Calculated properties

| formula | symmetry | system | theory | result |
|---|---|---|---|---|
| orthorhombic MoRu2Ni | Imm2 | - | HISS+SOC | density of states within about 0.2 eV of the Fermi energy 0.836 states/eV per atom; ⟨v_F⟩ 4.211 10⁵ m/s |
| orthorhombic Ti2Ga | Cmcm | (001) facet, 9.1 Å thick film | r2SCAN | density of states within about 0.2 eV of the Fermi energy 1.352 states/eV per atom |
| rhombohedral V2CGe | R3m | (11-20) facet, 5.9 Å thick film | r2SCAN | density of states within about 0.2 eV of the Fermi energy 0.739 states/eV per atom |
| orthorhombic YbCeSe3 | Cmcm | (110) facet, 15.2 Å thick film | r2SCAN | density of states within about 0.2 eV of the Fermi energy 0.784 states/eV per atom |
| Rh5Ge3 | - | (100) film, about 14 Å thick, with Pd for the outermost Rh | r2SCAN | density of states within about 0.2 eV of the Fermi energy 0.535 states/eV per atom |
| VMoN2 | P-6m2 | (11-20) surface, 7.0 Å film | r2SCAN+D3(BJ)-ATM | density of states within about 0.2 eV of the Fermi energy 0.531 states/eV per atom |
| Heusler TiNi2Al | - | (110) facet, 4.1 Å thick film | r2SCAN | density of states within about 0.2 eV of the Fermi energy 1.015 states/eV per atom |
| Hf2NiZnN | P4/nmm | - | r2SCAN | density of states within about 0.2 eV of the Fermi energy 0.401 states/eV per atom |
| orthorhombic MoNiSi | Pnma | (100) facet, 8.9 Å thick film | HSE06 | density of states within about 0.2 eV of the Fermi energy 0.370 states/eV per atom |
| tetragonal Mg5Zn4 | I4/mmm | - | PBEsol | density of states within about 0.2 eV of the Fermi energy 0.371 states/eV per atom |
| tetragonal Co2PdAl3 | P4/mmm | - | r2SCAN | density of states within about 0.2 eV of the Fermi energy 0.297 states/eV per atom |
| orthorhombic PdNi2P | Cmcm | (001) facet, 6.5 Å thick film | PBEsol | density of states within about 0.2 eV of the Fermi energy 0.587 states/eV per atom |
| monoclinic NbSnS2Se2 | C2/m | 2D sheet, 2 layers thick | r2SCAN | density of states within about 0.2 eV of the Fermi energy 0.435 states/eV per atom |
| tetragonal Ba3SrCa2 | P4/mmm | (110) facet, 13.2 Å thick film | PBEsol | density of states within about 0.2 eV of the Fermi energy 1.582 states/eV per atom |
| orthorhombic PuNiC2 | Amm2 | (010) facet, 9.0 Å thick film | HSE06 | density of states within about 0.2 eV of the Fermi energy 0.213 states/eV per atom; spin polarization around the Fermi energy 11.79 %; max. atomic spin moment m_s 4.598 μB |
| tetragonal ZrMo4 | I4/m | (100) facet, 10.7 Å thick film | r2SCAN | density of states within about 0.2 eV of the Fermi energy 0.840 states/eV per atom |
| tetragonal BaSr2Ca3 | P4/mmm | - | PBEsol | density of states within about 0.2 eV of the Fermi energy 1.451 states/eV per atom; Voigt–Reuss–Hill shear modulus 5.48 GPa; isotropic Young's modulus in the Voigt–Reuss–Hill (VRH) scheme 14.50 GPa; elastic constant C11 14.54 GPa; elastic constant C12 13.32 GPa; elastic constant C13 12.49 GPa |
| orthorhombic TiMoSi | Pnma | (001) facet, 16.1 Å thick film | r2SCAN | density of states within about 0.2 eV of the Fermi energy 0.590 states/eV per atom |
| NiCuAl2 | Fm-3m | (110) surface, 6.2 Å film | LDA | density of states within about 0.2 eV of the Fermi energy 0.395 states/eV per atom |
| Hf2S3 | C2/m | - | r2SCAN | density of states within about 0.2 eV of the Fermi energy 0.400 states/eV per atom |
| Ti6RuFe | - | (100) film, about 11 Å thick ({110} on the underlying tetragonal axes), with Mn for the outermost Fe | HSE06 | density of states within about 0.2 eV of the Fermi energy 0.809 states/eV per atom |
| orthorhombic ZrPtPd2 | Cmcm | (001) facet, 4.6 Å thick film | HSE06 | density of states within about 0.2 eV of the Fermi energy 0.315 states/eV per atom |
| InGaAsSb | P4mm | (110) surface, 16.1 Å film | HSE06 | density of states within about 0.2 eV of the Fermi energy 0.223 states/eV per atom |
| trigonal Ir2Pt | P-3m1 | (0001) facet, 20.0 Å thick film | r2SCAN+SOC | density of states within about 0.2 eV of the Fermi energy 1.222 states/eV per atom |